{"compound": "clean Si(001)-(2×1) surface", "system": "band of the rock of SiH3 bonded to Si (the lower in wavenumber of 2 such; one mode per cell) at the reacting site after the step Si2H6(g) → Si2H5* + H* (at the two atoms of one dimer (bare Si and bare C)), 2.4 nm² cell", "method": "GGA-PBEsol", "remark": "not checked against measurements; the product may have lower forms", "infrared intensity I⊥ (per cell, field perpendicular to the surface plane) [km/mol]": 5.3}
{"compound": "amorphous SiO₂ with 4.1 OH/nm²", "system": "band of the O-H stretch of weakly hydrogen-bonded OH bonded to Si (2 modes per cell) at the reacting site after the step O-H* + O-MoCl4* → (O)2MoCl3* + HCl (earlier: MoCl5 binds at O-H and loses Cl as HCl), 1.5 nm² cell", "method": "rev-vdW-DF2", "remark": "not checked against measurements; one small patch, and a learned potential made the glass; the product may have lower forms", "infrared intensity I⊥ (per cell, field perpendicular to the surface plane) [km/mol]": 130}